First-principles data

PW91 run on γ-CuI in F-43m, cubic finished: Poisson's ratio (Hill average) = 0.332, longitudinal speed of sound in a polycrystal = 3.249 km/s, transverse speed of sound in a polycrystal = 1.629 km/s, elastic Debye temperature = 179.0 K; vs experiment: longitudinal speed of sound 2.797 km/s (zincblende, single crystal, 300 K, Hill average of single-crystal constants, ultrasonic pulse), Debye temperature 181 K (zincblende)
PET-OMAD-S (machine-learned potential) run on InAsN2 in P-4m2, tetragonal (remark: without LO-TO splitting) finished: highest zone-center phonon frequency = 474 cm-1